Computed values

DFT (LDA) gives Ge on the Al site (next to 2 Ir and 6 Rh) in IrRh5Al6 [C2/m] (1 out of 18) (remark: doubtful: it includes the strain energy of another functional's geometry) a substitution energy of 1.95 eV. DFT (LDA) predicts that I on the Te site in Y2BiTe [R-3m] (1 out of 7) (remark: doubtful: it includes the strain energy of another functional's geometry) has a substitution energy of 0.85 eV. hybrid DFT (HSE06) predicts that Cu on the Pb site (site 1 of 2) in Pb2ZrNbO6 [R3m] (1 out of 8) (remark: doubtful: the cell isn't fully relaxed) has a substitution energy of -0.20 eV. DFT (PBEsol) predicts that Se on the F site in SrAuF4 [I4/mcm] (1 out of 16) has a substitution energy of 3.06 eV.